Q: What does r2SCAN+rVV10 give for the (11-1) facet of GeTe3Tl3 [P-1]?
A: The surface energy is 0.33 J/m².

Task: estimate the rev-vdW-DF2 result for InGeTe [R-3m].
Answer: density 5.51 g/cm³, energy above competing phases 32 meV/atom and states at Fermi level 0.03 per eV per atom

Task: estimate the the study of adsorption in HSE06 (starting from r2SCAN+rVV10's structures) result for the (11-20) facet of CdMg4Te5 [P3m1].
Answer: adsorption energy of CO by HSE06 -0.36 eV

Q: What does DFT-r2SCAN give for Fe3Ir13 [Im-3m]?
A: The spin polarisation of the current, negative for the minority spin is 3 %, the lowest plasma frequency of any direction is 4.54 eV, the highest plasma frequency of any direction is 4.54 eV, the resistivity times mean free path is 10.2 10⁻¹⁶ Ω m², the resistivity times mean free path, along the best axis is 10.2 10⁻¹⁶ Ω m² and the resistivity times mean free path, along the worst axis is 10.2 10⁻¹⁶ Ω m².

Q: What does r2SCAN+rVV10 give for AgCdInSe3 [I-42d]?
A: The mean surface energy of the equilibrium shape is 0.49 J/m², the share of the equilibrium shape on its main form of face is 45 %, the flatness of the equilibrium shape is 1, the elongation of the equilibrium shape is 1.08, the sphericity of the equilibrium shape is 0.926 and the formation energy of a 5 nm particle is -0.461 eV per atom.

Q: What does r2SCAN+rVV10 give for Ba8Nb4O24Ti3 [P3m1]?
A: The net moment is 0.00 μB per atom.

Task: estimate the r2SCAN+rVV10 result for AlI4Tl [P2_1/c].
Answer: bulk modulus 11 GPa

Q: What does r2SCAN+rVV10 give for Hg8Cd3IrTe8S4 [Cm]?
A: The net moment is 0.00 μB per atom.